r²SCAN gives HfO8SiTi2 (Cmm2) an average electron effective mass of 1.43 m_0. TASK gives Cs2LiIrBr6 (P-3m1) (remark: doubtful) an average electron effective mass of 1.82 m_0. HISS gives intermetallic NbIrPb (F-43m) an average electron effective mass of 0.30 m_0. TM predicts that Rb3LaCl6 (rubidium lanthanum chloride) (C2/m) has an average electron effective mass of 0.53 m_0. DFT-LDA gives BrCsFI (I4/mmm) an average electron effective mass of 0.33 m_0. BEEF-vdW gives CdMn2Br6 (cadmium manganese bromide) (P-31m) an average electron effective mass of 2.74 m_0. HSE predicts that intermetallic Nb2CoIrPb2 (P-4m2) has an average electron effective mass of 0.86 m_0. WC gives AlCuSeTe (Cc) an average electron effective mass of 0.12 m_0.